DFT results

When the point defect Cl_i in zinc blende indium monophosphide is calculated with r2SCAN+rVV10 with HSE06 band edges, the (+1/−1) transition level above the valence band is 1.07 eV and the (+1/−1) transition level below the conduction band is 0.34 eV.